Computed values

CaMgPt3O8 (space group R3m) by MACE-MPA-0 (machine-learned potential) → bulk modulus 119 GPa
Na4Zn4AsP3 (space group P-43m) by GGA-PBE (remark: doubtful: the gap is so narrow that the bands may be inverted) → hole mass (harmonic mean over directions) 0.079 m_e
alpha-hafnium metal, +2% uniaxial deformation along [11-20], cell otherwise fixed by r²SCAN → density of states within about 0.2 eV of the Fermi level 0.668 states/eV per atom, mean Fermi velocity 4.656 10⁵ m/s, energy relative to the unstrained cell 4.967 meV/atom, uniaxial stress, positive in tension 3.574 GPa
HfZr2TiO8 (space group I-4), (001) plane strained biaxially by +3%, remaining dimensions unchanged by r²SCAN → mean distance to the nearest neighbour 2.001 Å, shortest distance from O to its first shell of neighbours 1.874 Å, longest distance from O to its first shell of neighbours 2.245 Å